Computed values

compound	space group	functional	magnitude of the spin polarisation P at the Fermi energy [%]
Np2Cu4As5	I4/mmm	DFT-r2SCAN	33